First-principles data

crystal & space group & system & theory & remark & result \\
\hline
BeSe & F$\bar{4}$3m, no. 216 & pure shear stress on the (111) plane in the [1$\bar{1}$0] direction & DFT-r2SCAN & - & strain normal to the shear plane at 38.5% shear strain 1.6 %; strain normal to the shear plane at 39.4% shear strain 2.0 % \\
Pca2₁ HfO$_{2}$ with 6.25% Sn on the cation sites & - & (001) film, biaxial strain ε = 0%, one Hf$_{30}$Sn$_{2}$O$_{64}$ quasirandom cell, lowest-lying unconstrained +P to −P path found, 32 f.u. & DFT-r2SCAN & not checked against measurements & ΔE$_{sw}$ (switching barrier) 40.8 meV per formula unit \\